{"compound": "alpha-beryllium bromide", "system": "neutral Br-site vacancy, calculated in a cell of 30 atoms", "method": "HSE06@PBE", "remark": "doubtful", "computed widest gap near the Fermi level [eV]": 2.521}
{"compound": "wurtzite CdS", "space_group": "P63mc", "system": "neutral S vacancy, 36-atom cell", "method": "PBE", "computed widest gap near the Fermi level [eV]": 1.683, "computed gap between filled and empty levels [eV]": 1.683, "experiment": "undoped CdS (P63mc): band gap = 2.4 eV (bulk)"}
{"compound": "SnGe2N4", "space_group": "P21/m", "method": "LDA", "computed widest gap near the Fermi level [eV]": 1.310, "computed gap between filled and empty levels [eV]": 1.310}
{"compound": "2H-molybdenum disulfide", "system": "ε_biaxial = +2%, strain plane (0001)", "method": "LDA", "computed widest gap near the Fermi level [eV]": 0.634, "computed gap between filled and empty levels [eV]": 0.634}
{"compound": "GeSiO4", "space_group": "No. 65", "method": "HSEsol", "computed widest gap near the Fermi level [eV]": 4.902, "computed gap between filled and empty levels [eV]": 4.902}
{"compound": "Ga5AlN6", "space_group": "P3m1", "system": "O substituting for N (site 6 of 6), 5.56% O", "method": "r²SCAN", "computed widest gap near the Fermi level [eV]": 2.184, "computed gap between filled and empty levels [eV]": 0.000}
{"compound": "Zr2N2ClBr", "system": "Ta-for-Zr substitution (site 1 of 2) in a sheet, 1/8 substitution", "method": "PBE", "remark": "doubtful: the moment doesn't fit the electron count, so bands are partly filled on this k-mesh", "computed widest gap near the Fermi level [eV]": 1.663, "computed gap between filled and empty levels [eV]": 0.000}
{"compound": "TiSi6C7", "space_group": "No. 160", "system": "B-for-C substitution (site 3 of 7), 4.76% B substitution", "method": "PBEsol", "computed widest gap near the Fermi level [eV]": 0.257, "computed gap between filled and empty levels [eV]": 0.257}
{"compound": "Sc4AlInN6", "space_group": "C2", "method": "LDA", "computed widest gap near the Fermi level [eV]": 0.951, "computed gap between filled and empty levels [eV]": 0.951}
{"compound": "SnSi3O8", "space_group": "No. 65", "method": "PBE0@PBE", "computed widest gap near the Fermi level [eV]": 6.126, "computed gap between filled and empty levels [eV]": 6.126}
{"compound": "B5P3As2", "space_group": "Imm2", "system": "Se substituting for P (site 2 of 2), 1 in 9", "method": "WC", "computed widest gap near the Fermi level [eV]": 0.890, "computed gap between filled and empty levels [eV]": 0.000}
{"compound": "Al2PAs", "space_group": "Cm", "system": "Sn substituting for Al (site 2 of 6), 1 in 18", "method": "r²SCAN", "computed widest gap near the Fermi level [eV]": 1.761, "computed gap between filled and empty levels [eV]": 0.000}
{"compound": "W2MoS4Se2", "space_group": "No. 8", "system": "neutral S-site vacancy (site 1 of 4), calculated in a cell of 27 atoms", "method": "LDA", "computed widest gap near the Fermi level [eV]": 0.439, "computed gap between filled and empty levels [eV]": 0.439}
{"compound": "In2Ga3AlN6", "space_group": "No. 6", "method": "HSE06", "computed widest gap near the Fermi level [eV]": 1.669, "computed gap between filled and empty levels [eV]": 1.669}
{"compound": "In2Ga2Se3Te", "system": "As-for-Se substitution (site 3 of 3) in a sheet, 16.7% As substitution", "method": "HSE06+D3(BJ)", "computed widest gap near the Fermi level [eV]": 1.461, "computed gap between filled and empty levels [eV]": 0.000, "net spin moment of the cell [μB]": 1, "largest spin moment on one atom [μB]": 0.217}
{"compound": "cubic strontium fluoride", "system": "Ag-for-Sr substitution, 1/8 substitution", "method": "PBEsol", "computed widest gap near the Fermi level [eV]": 4.566, "computed gap between filled and empty levels [eV]": 0.608}